First-principles data

Task: estimate the DD-PBE0 on HSE06 geometries result for Co_Ge in rutile GeO2 [P42/mnm, #136] (charge -2, spin 3/2, about D2h symmetry, nucleus: Ge with 6 O at 1.81 to 1.93 Å, 3.43 Å from the atom with the most spin, mean of 4 alike) (remark: the isotropic part lacks core polarization).
Answer: a_iso(⁷³Ge) -1.01 MHz and anisotropic ⁷³Ge hyperfine coupling constant b (A∥ = a + 2b) -0.07 MHz

Q: What does TASK on r²SCAN+rVV10 geometries give for (001)-oriented polar orthorhombic Hf0.5Zr0.5O2 (space group Pca2_1) between short-circuited (0001)-oriented hafnium electrodes (single-domain ordered-alloy slab with 8 cation planes, hexagonal close-packed hafnium strained to match it, abrupt contacts, P = 0 for cubic fluorite) (remark: not checked against measurements; the electrode is strained by up to 5.1%)?
A: The out-of-plane internal field E_int in the film (positive if parallel to the polarization) is 3.2 MV/cm.

Task: estimate the r²SCAN ΔSCF on r²SCAN+rVV10 geometries result for an O atom (in C5HF6O2; bonded to C, and to 3 Ta of the surface; one of 2 alike) of reacted hexafluoroacetylacetone (enol) (split into C5HF6O2 (on Ta) and H (on Ta)) on bare θ-TaN(0001), ending in Ta (surface coverage 1.12 nm⁻²) (remark: its lab check passed, but had no case like this; the surface is metastable, as it has a lower form; other products may be lower).
Answer: O 1s core-level binding energy (CLBE, Fermi-level reference, aligned to one measured peak) 532.53 eV

Task: estimate the r²SCAN ΔSCF result for a Ga atom (neighbours O at 1.82, 1.87, 1.93 and 2.33 Å; H at 1.55 Å; nearest metal Ga at 3.01 Å; 1.55 Å from the defect) at interstitial H (charge -1; as H on metal; nearest metals Ga at 1.5 Å, Ga at 1.7 Å, Ga at 2.9 Å, In at 3.0 Å and In at 3.3 Å) in indium gallium oxide (amorphous, 1 In per 1 Ga) (remark: not checked against measurements; a learned potential made the glass; usually not the lowest form at this charge; without the cell's charged background, about 0.2 eV higher per unit of positive charge).
Answer: XPS chemical shift ΔE_b of the Ga 2p level relative to its mean in the defect-free film -0.64 eV

Q: What does detailed balance with unit sticking on rev-vdW-DF2 give for Ru(C2H5)Cp(CO)2 adsorbed on Ru(10-11) (remark: this method missed its lab check on binding energies; some starts fell apart, so it may be short-lived)?
A: The log10 k_des (s⁻¹) at 200 °C is -18.7, the log10 k_des (s⁻¹) at 300 °C is -11.9 and the log10 k_des (s⁻¹) at 400 °C is -7.2.

Q: What does DFT-HSE06 give for the (As_Si–Cl_C) defect complex in 4H-CSi (4H polytype, charge -1, spin 1/2, on the hexagonal site of C and the hexagonal site of Si, about C1 symmetry, nucleus: Si with 3 C at 1.83 to 1.84 Å and 1 Cl at 2.40 Å, with the most spin) (remark: the isotropic part lacks core polarization)?
A: The ²⁹Si isotropic hyperfine coupling constant is -87.1 MHz and the ²⁹Si anisotropic hyperfine parameter b (with A∥ = a + 2b) is -39.1 MHz.

Task: estimate the DFT-HSE06 result for As on N's site next to Fe on Ga's site in wurtzite GaN [P63mc] (charge +2, spin 5/2, about Cs symmetry, nucleus: Ga with 4 N at 1.93 to 1.96 Å, 3.27 Å from the atom with the most spin, mean of 4 alike) (remark: a state with opposed spins is lower; not HSE06's ground state; the isotropic part lacks core polarization).
Answer: ⁶⁹Ga A-tensor eigenvalue of least magnitude 6.62 MHz, middle principal value of A(⁶⁹Ga) by magnitude 7.22 MHz and principal value of A(⁶⁹Ga) with the greatest magnitude 10.7 MHz

Task: estimate the PBEsol on HSE06 geometries result for Fe_Hf in zircon-type HfO4Si (charge 0, spin 3, about C1 symmetry, nucleus: Fe with 6 O at 1.99 to 2.14 Å, part of the defect and with the most spin) (remark: the ground state is unsure; not a gapped ground state in this method).
Answer: net unpaired spin inside the atomic Voronoi polyhedron 4.119 electrons

Task: estimate the DFT-HSE06 result for V_Ge near the interface of HfO2 over SiO2 on Si0.75Ge0.25(001) biaxially strained to Si (7.3 Å into the Si0.75Ge0.25 from interface 4, the lower (001) face of Si0.75Ge0.25 against SiO2, site bonded to 1 Ge + 3 Si) (remark: one site in one model; the defect moves or rebonds away from this site).
Answer: net spin magnetic moment in charge state -1 1 μ_B, minimum silicon–silicon separation across the vacancy in the -1 charge state 2.41 Å and peak single-atom spin from Hirshfeld population analysis, on Ge, in the -1 charge state 0.36 μ_B

Task: estimate the HSE06 on r²SCAN geometries result for F-substituted α-Ga2O3 (R-3c) ([F] = 2.6×10²¹ cm⁻³, 4.17% of O sites) (periodically doped with neutral impurities, r2SCAN cell parameters from before doping, excluding SOC) (remark: this method missed its lab check).
Answer: electron optical mass (pristine host, rigid-band model, same carrier concentration) 0.513 m₀ and bare plasma frequency ω_p of the pristine host under rigid-band n-type doping to the same carrier density 2.64 eV

Q: What does r²SCAN+rVV10 give for a surface Pt atom (bonded to 9 Pt, and to Si of the adsorbate; 0.2 Å above the adsorbate-free surface's top heavy atom; one of 2 alike) beside the adsorbed product of the step SiMe3* → SiMe2* + Me* (earlier: SiMe3(NMe2) dissociates at its bond to NMe2) on clean Pt(111) surface (surface coverage 0.94 nm⁻²) (remark: the program warned about the relaxation's electronic state; the product may have lower forms)?
A: The minimum bond distance r_min(Pt–Pt) is 2.77 Å, the d_max(Pt–Pt) is 2.94 Å and the Pt–Si bond length to the adsorbate is 2.32 Å.

Q: What does DFT-r2SCAN give for the (Sn_In–H_i) defect complex in CuAu-type In0.5Ga0.5As (In and Ga in alternate (001) planes (the real alloy is mostly random), charge 0, Cs symmetry, local vibrational mode: the highest of 3, mainly a stretch of Sn-H)?
A: The harmonic frequency shift on replacing the defect's hydrogen with deuterium is -417.3 cm-1 and the harmonic isotopic frequency ratio ω_H/ω_D (D substituted for the H atom of the defect) is 1.410.